First-principles data

According to r2SCAN+rVV10, a gain peak (mostly the C-C stretch of CH bonded to two C and Ru; the highest in wavenumber of 3 such) in the infrared difference spectrum (after less before, reacting groups only, field normal to the surface, 20 cm-1 line width) of the step RuCp2 → C10H9Ru* + H* (RuCp2 dissociates at a C-H bond of a ring) on pristine Ru(0001) (cell area 1.0 nm²) (remark: not checked against measurements; the product may have lower forms) has a ΔI$_{IR}$ gained per cell (equal-height single line) of 1.2 km/mol.

According to optB88-vdW on rev-vdW-DF2 geometries, an ordered monolayer of the phosphonic acid C12H11O3P (R-PO(OH)2 → RPO3H* + ½ H2, R = biphenyl-4-yl) on clean iridium (111) surface (remark: this kind of calculation missed its lab check) has a packing density with the lowest energy per molecule among 3.93, 4.49 and 5.24 of 3.93 molecules/nm².

According to LAK on r2SCAN geometries, an O atom (of a hydroxyl; neighbours Zn at 2.06 Å (which has 4 O), Zn at 2.14 Å (5 O), Zn at 2.15 Å (4 O); H at 0.976 Å; 0.98 Å from the defect) at interstitial H (charge -1; as a hydroxyl; nearest metals Zn at 2.4 Å, Zn at 2.5 Å, Zn at 2.7 Å, Zn at 2.8 Å and In at 2.8 Å) in amorphous In-Zn oxide (In:Zn = 1:5) (remark: such values missed their lab check; a learned potential made the glass; it may ionize in a larger cell; metals trap two of the electrons, and in HSE06 such forms are almost never as stable as charge +1; includes a lasting rearrangement of the glass) has an oxygen-17 quadrupolar coupling C_Q of -6.28 MHz and an electric-field-gradient (EFG) asymmetry η of 0.43.

According to r²SCAN, tetragonal (P42/nmc) ZrO2 with Ga on 12.5% of the cation sites and compensating vacancies on 3.12% of the O sites (clamped to the polar phase's (111) plane at 0% biaxial strain, in its own lowest orientation, one quasi-random Zr28Ga4O62 cell) (remark: not checked against measurements; the tetragonal cell is distorted, and is tetragonal only on average) has a smallest of the three pseudocubic lattice parameters of 5.082 Å, an intermediate pseudocubic lattice constant of 5.110 Å and a longest pseudocubic lattice parameter of 5.206 Å.

According to GGA-PBEsol, the band of the antisymmetric C-H stretch of CH3 bonded to C (2 modes per cell) at the reacting site after the step N-H* + Si(nPr)(OMe)3 → N-Si(nPr)(OMe)2* + MeOH on β-Si$_3$N$_4$(0001) (NH$_2$: 6.0 nm⁻², NH: 6.0 nm⁻²) (cell area 1.5 nm²) (remark: not checked against measurements; the product may have lower forms) has an out-of-plane IR intensity per cell of 27 km/mol.

At the r²SCAN level, Al diffusion along the coincidence-site-lattice interface between Cu(111) and W(110) (10:8 lattice match, 5.3° rotation, strains of -0.3% and -2.3% in W) (remark: this method missed its lab check; an idealized interface) shows a migration barrier of the Al_Cu–V_Cu complex in the [-101] direction of 1.02 eV and a migration barrier of the Al_Cu–V_Cu complex in the [1-21] direction of 0.92 eV.

According to r2SCAN on HSE06 geometries, a defect pair of hafnium-site niobium and hafnium-site tin in monoclinic HfO$_2$ [P2$_1$/c] (charge 0, spin 1/2, about C1 symmetry, nucleus: Hf with 7 O at 2.05 to 2.26 Å, 4.04 Å from the atom with the most spin) has a spin density integrated over the atom's Voronoi cell of 0.005 electrons.

According to HSE06 on r2SCAN geometries, an H atom (neighbours Ga at 1.54 Å (which has 3 O); nearest O at 2.86 and 2.87 Å) at an O vacancy holding one H (charge 0; as H on metal; the missing O was bonded to 3 Ga; nearest metals Ga at 1.6 Å, Ga at 1.8 Å, Ga at 2.3 Å, Ga at 3.3 Å and Ga at 3.7 Å) in amorphous Ga2O3 (remark: not checked against measurements; a learned potential made the glass; this form is never the stable one in HSE06) has a Fermi contact term of the ¹H hyperfine interaction of 88 MHz, a smallest-magnitude eigenvalue of the ¹H hyperfine matrix of 85.0 MHz, a ¹H hyperfine coupling tensor principal component (intermediate in magnitude) of 86.0 MHz and a largest-magnitude eigenvalue of the ¹H hyperfine matrix of 92.0 MHz.